DFT results

Crystal  Space group  Case  Method  Remark  Result
ZnSb2Te  R3m  -  r2SCAN+D3(BJ)  -  calculated gap between filled and empty levels 0.100 eV
CaHfSiO5  C2/c  bismuth-for-silicon substitution (Bi(Si)), 1 in 4  DD-PBE0  -  calculated gap between filled and empty levels 2.645 eV; net spin moment of the cell 1 μB; largest spin moment on one atom 0.279 μB
KSr2InBr6  R3  tellurium-for-bromine substitution (Te(Br)) (site 1 of 2), 1 in 18  CAM-B3LYP  -  calculated gap between filled and empty levels 3.804 eV; net spin moment of the cell 1 μB; largest spin moment on one atom 0.277 μB
In3Ga9Al12GeAs23  Cm  -  HSE  -  calculated gap between filled and empty levels 0.000 eV
alpha-beryllium monoxide  -  silicon-for-beryllium substitution (Si(Be)), 1 in 24  HSE  -  calculated gap between filled and empty levels 4.403 eV
In5P2AsSb2  Cm  -  LDA  -  calculated gap between filled and empty levels 0.000 eV
In3AlAs2Sb2  Amm2  mercury-for-indium substitution (Hg(In)) (site 2 of 2), 1 in 12  HSE  -  calculated gap between filled and empty levels 0.000 eV
SrO6Br2  Cc  nitrogen-for-oxygen substitution (N(O)) (site 6 of 6), 1 in 24  HSE  -  calculated gap between filled and empty levels 2.896 eV; net spin moment of the cell 1 μB; largest spin moment on one atom 0.604 μB
Sn2WMoS8  P3m1  neutral sulfur antisite on the tin site (S(Sn)) (site 1 of 2), 36-atom cell  vdW-DF-cx  -  calculated gap between filled and empty levels 0.000 eV
KNaOsCl6  P312  -  HSE  doubtful  calculated gap between filled and empty levels 1.486 eV
BaV3O8  P21/m  Ga substituting for V (site 3 of 3), 1 in 12  HSE12  -  calculated gap between filled and empty levels 2.355 eV; net spin moment of the cell 2 μB; largest spin moment on one atom 0.777 μB
Na2H4AlO4Cl  P4/nmm  nitrogen-for-oxygen substitution (N(O)), 1 in 16  HSEsol  -  calculated gap between filled and empty levels 3.402 eV; net spin moment of the cell 1 μB; largest spin moment on one atom 0.595 μB